F-terminated Si(100)-(2×1) (one F per dimer atom), one impact of a neutral 5 eV Cl atom, incident along the normal, on a line that passes 1.31 Å from Si 2.5 Å below the top and 0.63 Å from Si 3.9 Å below the top, slab at 0 K; r²SCAN molecular dynamics (remark: the total energy wasn't well conserved; one trajectory, not a mean); kinetic energy of the atoms that stay (at the run's end, after 314 fs): 2.74 eV; gain in potential energy (at the run's end, after 314 fs): 1.67 eV; energy carried off by the damping that stands for the surrounding solid (at the run's end, after 314 fs): 0.70 eV
bare (100) face of W, one impact of a neutral 8 eV He atom, incident along the normal, on a line that passes 0.53 Å from W at the top and 1.73 Å from W 1.5 Å below the top, slab at 0 K; r²SCAN molecular dynamics (remark: one trajectory, not a mean); kinetic energy of the atoms that stay (at the run's end, after 100 fs): 0.16 eV; gain in potential energy (at the run's end, after 100 fs): 0.30 eV; energy carried off by the damping that stands for the surrounding solid (at the run's end, after 100 fs): 0.01 eV
bare (111) face of Pt, one impact of a neutral 6.8 eV Xe atom, incident at 30° from the normal, on a line that passes 1.38 Å from Pt at the top and 1.86 Å from Pt at the top, slab at 0 K; r²SCAN molecular dynamics (remark: one trajectory, not a mean); kinetic energy of the atoms that stay (at the run's end, after 399 fs): 1.22 eV; gain in potential energy (at the run's end, after 399 fs): 1.38 eV; energy carried off by the damping that stands for the surrounding solid (at the run's end, after 399 fs): 0.82 eV
(0001)-oriented graphite, one impact of a neutral 5 eV Ar atom, incident at 60° from the normal, on a line that passes 1.79 Å from C at the top and 1.37 Å from C at the top, slab at 0 K; r²SCAN molecular dynamics (remark: the total energy wasn't well conserved; the error in the total energy is over a tenth of the energy lost; one trajectory, not a mean); kinetic energy of the atoms that stay (at the run's end, after 242 fs): 1.01 eV; gain in potential energy (at the run's end, after 242 fs): 0.06 eV; energy carried off by the damping that stands for the surrounding solid (at the run's end, after 242 fs): 0.34 eV
bare Cu(111), one impact of a neutral 15 eV Ar atom, incident along the normal, on a line that passes 0.71 Å from Cu at the top and 1.90 Å from Cu at the top, slab at 0 K; r²SCAN molecular dynamics (remark: one trajectory, not a mean); kinetic energy of the atoms that stay (at the run's end, after 205 fs): 5.46 eV; gain in potential energy (at the run's end, after 205 fs): 3.73 eV; energy carried off by the damping that stands for the surrounding solid (at the run's end, after 205 fs): 1.91 eV
clean Si0.5Ge0.5(100)-p(2×2) surface with buckled dimers, one impact of a neutral 50 eV Ar atom, incident at 75° from the normal, on a line that passes 1.98 Å from Ge at the top and 1.95 Å from Si 0.9 Å below the top, slab at 0 K; r²SCAN molecular dynamics (remark: the error in the total energy is over a tenth of the energy lost; one trajectory, not a mean); kinetic energy of the atoms that stay (at the run's end, after 180 fs): 0.51 eV; gain in potential energy (at the run's end, after 180 fs): 0.99 eV; energy carried off by the damping that stands for the surrounding solid (at the run's end, after 180 fs): 0.14 eV
m-HfO2(-111) fluorinated to 18.3 F atoms/nm², one impact of a neutral 5 eV F atom, incident along the normal, on a line that passes 1.14 Å from F 1.0 Å above the top and 1.30 Å from Hf 0.5 Å below the top, slab at 0 K; r²SCAN molecular dynamics (remark: the total energy wasn't well conserved; one trajectory, not a mean); kinetic energy of the atoms that stay (at the run's end, after 238 fs): 2.67 eV; gain in potential energy (at the run's end, after 238 fs): 1.59 eV; energy carried off by the damping that stands for the surrounding solid (at the run's end, after 238 fs): 1.01 eV
rearranged form of amorphous SiO2 with F, one impact of a neutral 35 eV Ar atom, incident along the normal, on a line that passes 0.56 Å from F 1.4 Å below the top and 0.92 Å from Si 2.3 Å below the top, slab at 0 K; r²SCAN molecular dynamics (remark: the total energy wasn't well conserved; one trajectory, not a mean; a learned potential made the glass); kinetic energy of the atoms that stay (at the run's end, after 541 fs): 3.24 eV; gain in potential energy (at the run's end, after 541 fs): 13.34 eV; energy carried off by the damping that stands for the surrounding solid (at the run's end, after 541 fs): 19.11 eV
single MoS2 sheet, one impact of a neutral 25 eV He atom, incident along the normal, aimed at a point 0.1 Å from the highest Mo atom, on a line that passes 1.77 Å from S at the top and 1.80 Å from S at the top, slab at 0 K; r²SCAN molecular dynamics (remark: one trajectory, not a mean); kinetic energy of the atoms that stay (at the run's end, after 90 fs): 1.51 eV; gain in potential energy (at the run's end, after 90 fs): 2.27 eV; energy carried off by the damping that stands for the surrounding solid (at the run's end, after 90 fs): 0.00 eV
bare (110) face of Mo, one impact of a neutral 5 eV Cl atom, incident along the normal, aimed at a point 0.1 Å from the highest Mo atom, on a line that passes 0.10 Å from Mo at the top and 1.47 Å from Mo 2.1 Å below the top, slab at 0 K; r²SCAN molecular dynamics (remark: an atom too slow to escape was removed all the same; one trajectory, not a mean); kinetic energy of the atoms that stay (at the run's end, after 157 fs): 2.81 eV; gain in potential energy (at the run's end, after 157 fs): 2.23 eV; energy carried off by the damping that stands for the surrounding solid (at the run's end, after 157 fs): 0.10 eV
bare (0001) face of Ru, one impact of a neutral 25 eV Cl atom, incident along the normal, aimed at a point 0.1 Å from the highest Ru atom, on a line that passes 0.10 Å from Ru at the top and 1.48 Å from Ru 2.0 Å below the top, slab at 0 K; r²SCAN molecular dynamics (remark: one trajectory, not a mean); kinetic energy of the atoms that stay (at the run's end, after 141 fs): 5.94 eV; gain in potential energy (at the run's end, after 141 fs): 12.55 eV; energy carried off by the damping that stands for the surrounding solid (at the run's end, after 141 fs): 1.09 eV